Simulation summary

Within r2SCAN+rVV10//rev-vdW-DF2, CHCHC* dissociation into CHC* and CH* on the N/Ti-terminated TiN(100) surface (remark: the same calculation in rev-vdW-DF2 missed its lab check) is found to have an activation barrier relative to the adsorbed reactant of 1.85 eV.

Within r2SCAN + defect scattering theory, interstitial Ca in Al2Ca [Fd-3m] (having pushed one Al off its site) (remark: not checked against measurements; less reliable, as a host atom has left its site) is found to have a dilute-limit defect resistivity per at.% of 25.8 μΩ cm per at.%.

the gas-phase dissociation BCl2(NHtBu) → BCl(NHtBu) + Cl was studied in PBE0-D3(BJ)//ωB97X-D3(BJ) (remark: not checked against measurements), where its bond dissociation energy at 0 K equals 5.02 eV.

Within ωB97M-V//ωB97X-D3(BJ), gaseous Ni(CH3O)Cl is found to have a ground-state multiplicity of 3.

Within LAK with a full core hole on r2SCAN geometries, the mean spectrum of 8 random O atoms in a-InGaZnO (In:Ga:Zn = 1:3:2) (defect-free, quenched sample 2, 1 eV broadening, energy scale calibrated to ZnO's measured peak) (remark: not checked against measurements; a learned potential made the glass) is found to have an O K-edge peak absorption cross section (single peak) of 1.04 Mb.

Within DFT-r2SCAN, RuSi [Pm-3m] is found to have a mean net atomic charge of Ru from Bader (QTAIM) analysis of -0.78 e and a mean net atomic charge of Si from Bader (QTAIM) analysis of 0.78 e.

Within transition-state theory on r2SCAN+rVV10, the reaction O-H* + MoCl5 → O-MoCl4* + HCl at a full inhibitor layer of bis(dimethylamino)dimethylsilane (bound by SiMe2(NMe2)2 + H* → SiC4H12N* + C2H7N; 2.0 per nm²) on amorphous TiO<sub>2</sub> with 4.1×10¹⁴ OH/cm² (1.46 nm² cell, gas at 10 Pa) (remark: not checked against measurements; one patch of a glass that a learned potential made; with estimated vibrations) is found to have a log10 of the rate constant of the reverse reaction in s⁻¹ at 400 °C of 10.5 and a lg of the reactive collision probability at the surface at 400 °C of -1.7.

Within HSE06-D3(BJ)//r2SCAN+rVV10, the reaction H* + H* → H2(g) (recombinative desorption) at the two atoms of one dimer (Si-H and Si-H) on otherwise clean Si(001)-2×1 in which one P atom sits in the nearest like top site that has no bond to the site (2.36 nm² cell) (remark: r2SCAN+rVV10 missed its lab check on barriers) is found to have an activation energy E<sub>a</sub> of 2.53 eV and a reverse activation energy from the adsorbed products of 0.52 eV.